RbScO2 (space group R-3m) was studied in DFT-r2SCAN, where its lattice thermal conductivity along a at 300 K by the Boltzmann equation in r2SCAN equals 9.84 W/(m K), its lattice thermal conductivity along b at 300 K by the Boltzmann equation in r2SCAN equals 9.84 W/(m K), its lattice thermal conductivity along c at 300 K by the Boltzmann equation in r2SCAN equals 6.07 W/(m K), its free path beyond which half of the heat is carried at 300 K by the Boltzmann equation in r2SCAN equals 16.9 nm, its mean lattice thermal conductivity with one isotope of each element at 300 K by the Boltzmann equation in r2SCAN equals 8.64 W/(m K) and its share of the heat-carrying phonons' scattering that is by four-phonon collisions at 300 K by the Boltzmann equation in r2SCAN equals 10.1 %.
Within DD-r2SCANH, TmCuO2 (space group P3m1) (remark: 4f levels left out) is found to have an excess of the least direct gap over the band gap by DD-r2SCANH of 0.12 eV.
zinc-blende CdSe (space group F-43m) was studied in r2SCAN+rVV10, where its density equals 5.60 g/cm³, its energy above competing phases equals -376 meV/atom and its cohesive energy equals 2.74 eV/atom. Experimentally, CdSe (F-43m) has a density of 5.74 g/cm³ (zincblende, 300 K). Experimentally, CdSe (P63mc) has a cohesive energy of 484 kJ/mol (heats of formation).
The (21-31) surface of Bi6SnO12 (space group R-3) was studied in DFT-r2SCAN, where its surface energy equals 0.21 J/m².
Within DFT-HSE06, Sb2As3Se9 (space group P21/c) is found to have a theoretical band gap of 1.70 eV.
Within DFT-r2SCAN, stannite-type Cu2ZnGeTe4(001) surface is found to have an ionization energy of 4.72 eV.
ZrWO4 (space group I41/amd) was studied in r2SCAN+U, where its free path beyond which half of the heat is carried at 300 K by the Boltzmann equation in r2SCAN+U equals 30.3 nm and its share of the heat-carrying phonons' scattering that is by four-phonon collisions at 300 K by the Boltzmann equation in r2SCAN+U equals 3.7 %.
Within r2SCAN+rVV10, ScSI (space group Pmmn) is found to have a shear modulus of 19 GPa and a Young's modulus of 46 GPa.